Computed values

formula  space group  case  functional  remark  ΔEf [eV]
RhNi5In3Sn3  Pmm2  neutral Sn vacancy (next to 3 In, 4 Ni and 2 Rh), 24-atom cell, from the pure elements  SOGGA  doubtful: it includes the strain energy of another functional's geometry  2.61
YGa2AlN4  Pmm2, #25  neutral Y on the Ga site, supercell size: 32 atoms, reference: pure elements  HSE06  -  -1.55
Sr5Ag3  Fmmm, #69  neutral native Sr interstitial, Sr-rich case, periodic cell with 32 atoms  AM05  doubtful: it includes the strain energy of another functional's geometry  1.34
InGa3AlN5  Imm2, #44  neutral In vacancy, supercell size: 50 atoms, reference: pure elements  r2SCAN  -  5.53
Y4IrTe3  Cmmm, #65  neutral Y on the Te site (site 1 of 2), supercell size: 32 atoms, reference: pure elements  SevenNet-l3i5 (machine-learned potential)  -  4.06
MgY2Cu2  P4/mbm, #127  neutral Mg vacancy, supercell size: 30 atoms, reference: pure elements  PBEsol  -  1.64
Ti2Pt9In  P4/mmm  neutral Ti vacancy, 24-atom cell, from the pure elements  PET-MAD-S 1.6 (machine-learned potential)  -  4.13
MgTaRu2  Fm-3m, #225  neutral Mg on the Ta site, supercell size: 32 atoms, reference: pure elements  r2SCAN  -  2.19
2H-WS2  P63/mmc, #194  neutral W vacancy, W-rich case, periodic cell with 24 atoms  PET-MAD-S 1.6 (machine-learned potential)  doubtful: it includes the strain energy of another functional's geometry  5.53
In3NP2  P3m1  neutral N vacancy (site 2 of 2), 36-atom cell, from the pure elements  r2SCAN  -  0.73
MgFeRhPt  F-43m, #216  neutral Mg vacancy, supercell size: 32 atoms, reference: pure elements  MACE-MPA-0 (machine-learned potential)  -  2.18
Zr4NbN5  R-3m, #166  neutral N vacancy (site 3 of 3), supercell size: 30 atoms, reference: pure elements  HSE06  doubtful: it includes the strain energy of another functional's geometry  3.25
NaBi2TaO6  R3, #146  neutral Ta vacancy, supercell size: 40 atoms, reference: pure elements  r2SCAN  -  13.67
Mo4S2Se3Te3  P1, #1  neutral Te on the S site (site 2 of 2), supercell size: 24 atoms, reference: pure elements  HSE06  doubtful: it includes the strain energy of another functional's geometry  1.03
InAl9Sb10  P1, #1  neutral Al vacancy (site 9 of 9), supercell size: 40 atoms, reference: pure elements  LDA  doubtful: it includes the strain energy of another functional's geometry  2.66
Ga3N2As  P3m1, #156  neutral N vacancy (site 3 of 4), supercell size: 36 atoms, reference: pure elements  PET-OMat-S (machine-learned potential)  -  2.55
LaF2I  R-3m, #166  neutral La vacancy, supercell size: 32 atoms, reference: pure elements  LDA  doubtful: it includes the strain energy of another functional's geometry  10.34
LiLa2CuO2S2  P-4m2, #115  neutral Cu vacancy, supercell size: 32 atoms, reference: pure elements  HSE06  doubtful: it includes the strain energy of another functional's geometry  1.79
monoclinic Ba2CoSi2O7  -  neutral interstitial H, supercell size: 24 atoms, reference: pure elements  rev-vdW-DF2  doubtful: it includes the strain energy of another functional's geometry  1.30
Hf4ZrS6Se4  P3m1  neutral Se-on-S antisite (site 1 of 6), 45-atom cell, from the pure elements  PET-MAD-S 1.6 (machine-learned potential)  doubtful: it includes the strain energy of another functional's geometry  0.47
La3Pt8Zn  Cm, #8  neutral Pt on the La site (next to 1 La, 12 Pt and 3 Zn), supercell size: 36 atoms, reference: pure elements  HSE06  doubtful: it includes the strain energy of another functional's geometry  2.90
Y5AgCu2  I4/mcm, #140  neutral Y vacancy (14-fold site), supercell size: 32 atoms, reference: pure elements  PBEsol  -  1.21
Ca2Cu4GaSi3  P-4m2, #115  neutral Ca vacancy, supercell size: 30 atoms, reference: pure elements  r2SCAN  -  3.80
CoNi14Cu  Amm2, #38  neutral Cu on the Ni site (site 6 of 7), supercell size: 48 atoms, reference: pure elements  PET-OMat-S (machine-learned potential)  -  0.15